Simulation summary

r²SCAN, of the electrons alone, at long wavelengths run on NbO4Cl (space group P2_1) finished: refractive index anisotropy (Δn) = 0.353, real part of the refractive index = 2.150